First-principles data

At the HSE06 level, a (010) slab of scandium orthoniobate (ScNbO4) (C2/c) (5.2 Å thin film) (remark: doubtful: the cells may differ in a second way, such as a distortion that only some of them made, so their differences needn't come from the stated change) shows a VBM depth below vacuum of 7.54 eV.
At the AM05 level, a (101)-oriented Mn3B2 surface (P4/mbm) (6.4 Å thin film) shows a calculated energy gap of 0.00 eV.